{"formula": "Al₇PAs₅Sb", "sg": "R3m", "xc": "TPSS", "CBM effective mass [m_0]": 0.33}
{"formula": "sodium indium sulfide (NaInS₂)", "sg": "Pna2₁", "xc": "DFT (PBE)", "CBM effective mass [m_0]": 0.30}
{"formula": "scandium indium gallium oxide (Sc₂InGaO₆)", "sg": "R3", "xc": "DFT (LDA)", "CBM effective mass [m_0]": 0.44}
{"formula": "lanthanum bismuth aluminum oxide (La₂BiAlO₆)", "sg": "P6̄m2", "xc": "AM05", "remark": "doubtful", "CBM effective mass [m_0]": 2.03}
{"formula": "SnGeSi₂O₈", "sg": "P1", "case": "uniaxially strained by -0.75% along [001]", "xc": "DFT (PBE)", "CBM effective mass [m_0]": 0.73}
{"formula": "gallium aluminum nitride (GaAl₂N₃)", "sg": "Cm", "case": "uniaxially strained by -2.4% along [100]", "xc": "GLLB-SC", "CBM effective mass [m_0]": 0.28}
{"formula": "Al4PAs3", "sg": "Pmm2", "case": "+2% biaxial strain in the (001) plane", "xc": "r²SCAN+D3(BJ)", "CBM effective mass [m_0]": 0.34}
{"formula": "InGa3Al2P6", "sg": "Cm", "xc": "WC", "CBM effective mass [m_0]": 0.21}
{"formula": "ordered Hf₀.₅Zr₀.₅S₂", "case": "nanosheet", "xc": "DFT (LDA)", "remark": "doubtful", "CBM effective mass [m_0]": 0.43}
{"formula": "rutile (titanium(IV) oxide)", "case": "+1.5% biaxial strain in (001), no Poisson relaxation", "xc": "GFN1-xTB (tight binding)", "CBM effective mass [m_0]": 1.21, "expt.": "unstrained TiO2 (anatase, I41/amd): electron mass 1 m_e (single crystal)"}
{"formula": "CsO₃Cl", "sg": "Pnma", "case": "under biaxial strain of +3.6% in the (001) plane", "xc": "DFT (r2SCAN)", "CBM effective mass [m_0]": 1.95}
{"formula": "ScLi₂AsS₄", "sg": "C2/m", "xc": "DFT (LDA)", "CBM effective mass [m_0]": 0.88}
{"formula": "NaBiZr2O6", "sg": "Fm-3m", "xc": "SCAN", "CBM effective mass [m_0]": 0.26}
{"formula": "Li2BiNbO6", "sg": "Fm-3m", "case": "on the lattice of Li2TaNbO6", "xc": "DFT (PBEsol)", "CBM effective mass [m_0]": 0.29}
{"formula": "lithium tantalum niobium oxide (Li₂TaNbO₆)", "sg": "R3̄", "xc": "AM05", "CBM effective mass [m_0]": 0.61}
{"formula": "scandium indium gallium oxide (ScIn₂GaO₆)", "sg": "R3", "xc": "DFT (PBE)", "CBM effective mass [m_0]": 0.27}
{"formula": "ordered Si₀.₅Ge₂.₅N₄", "sg": "Pm", "case": "+3% biaxial strain in (001), no Poisson relaxation", "xc": "PBEsol+D3(BJ)", "CBM effective mass [m_0]": 0.25}
{"formula": "HfSiC₂", "sg": "P6₃mc", "xc": "DFT (LDA)", "CBM effective mass [m_0]": 0.31}
{"formula": "AlCdS₂Cl", "sg": "P2/m", "xc": "DFT (LDA)", "CBM effective mass [m_0]": 0.24}
{"formula": "Al₃PAs₂", "sg": "Imm2", "case": "+2% [010] uniaxial strain, lateral dimensions fixed", "xc": "PBEsol+SOC", "CBM effective mass [m_0]": 0.32}
{"formula": "silver zinc gallium sulfide (AgZn₂GaS₄)", "sg": "Pmn2₁", "case": "lattice parameters set to AgCd₂GaS₄ values", "xc": "DFT (r2SCAN)", "CBM effective mass [m_0]": 0.17}
{"formula": "magnesium hafnium tin oxide (Mg₂HfSnO₆)", "sg": "Fm3̄m", "case": "4.5 GPa", "xc": "DFT (PBE)", "CBM effective mass [m_0]": 0.26}
{"formula": "LiSiNO", "sg": "Pca2₁", "case": "-3.6% [010] uniaxial strain, lateral dimensions fixed", "xc": "PBE+D3", "CBM effective mass [m_0]": 0.50}
{"formula": "PSN", "sg": "P4/mmm", "xc": "DFT (r2SCAN)", "remark": "doubtful", "CBM effective mass [m_0]": 0.47}